tetragonal ordered Ta2.5Nb0.5Mn2 (space group P4/mmm) by r²SCAN -> Fermi-level density of states g(EF) in the presence of SOC 0.39 per eV per atom, cohesive energy with SOC 5.77 eV/atom
monoclinic HgZnF5 (space group C2/c) by r²SCAN -> Fermi-level density of states g(EF) in the presence of SOC 0.35 per eV per atom
orthorhombic ZrAuZnSn (space group Pmmm) by r²SCAN -> Fermi-level density of states g(EF) in the presence of SOC 0.32 per eV per atom
orthorhombic ScPt (space group Cmcm) by r²SCAN -> Fermi-level density of states g(EF) in the presence of SOC 0.54 per eV per atom, cohesive energy with SOC 5.87 eV/atom
tetragonal La3Pd4Pt2Si6 (space group P4mm) by r²SCAN -> Fermi-level density of states g(EF) in the presence of SOC 0.49 per eV per atom
tetragonal Ag4Au5Zn (space group P4/mmm) by r²SCAN -> Fermi-level density of states g(EF) in the presence of SOC 0.28 per eV per atom
rhombohedral Na3Np3SnS8 (space group R-3m) by r²SCAN -> Fermi-level density of states g(EF) in the presence of SOC 0.40 per eV per atom
orthorhombic ordered SrSn1.5Ge0.5 (space group Imm2) by r²SCAN -> Fermi-level density of states g(EF) in the presence of SOC 0.35 per eV per atom
rhombohedral BaBi2As2 (space group R-3m) by r2SCAN+rVV10 -> Fermi-level density of states g(EF) in the presence of SOC 0.32 per eV per atom
monoclinic CaMgAu2Sb2 (space group Pm) by r²SCAN -> Fermi-level density of states g(EF) in the presence of SOC 0.06 per eV per atom
orthorhombic CaLa5Pt6 (space group Immm) by r²SCAN -> Fermi-level density of states g(EF) in the presence of SOC 0.54 per eV per atom, cohesive energy with SOC 5.45 eV/atom
cubic ScNi4Ir (space group F-43m) by r²SCAN -> Fermi-level density of states g(EF) in the presence of SOC 1.01 per eV per atom, cohesive energy with SOC 5.09 eV/atom
monoclinic Ta2Nb3Mo2 (space group C2/m) by r²SCAN -> Fermi-level density of states g(EF) in the presence of SOC 0.92 per eV per atom
Hf3Pd4 (space group R-3) by r²SCAN -> Fermi-level density of states g(EF) in the presence of SOC 0.54 per eV per atom
Ba2Au4Zn3Ga (space group P-4m2) by r²SCAN -> Fermi-level density of states g(EF) in the presence of SOC 0.42 per eV per atom
rhombohedral Hf3Rh4In (space group R-3m) by r²SCAN -> Fermi-level density of states g(EF) in the presence of SOC 0.62 per eV per atom